When N incorporated on the O sublattice in quartz (O2Si) [P3221, no. 154] (charge 0, spin 1/2, about C1 symmetry, nucleus: O with 2 Si at 1.61 Å, 2.79 Å from the atom with the most spin) is calculated with r2SCAN on HSE06 geometries (remark: in a test radical the isotropic part was over 25% off the all-electron value), the isotropic ¹⁷O hyperfine coupling a is 1.08 MHz and the axial ¹⁷O hyperfine coupling b (A∥ = a + 2b) is -0.78 MHz.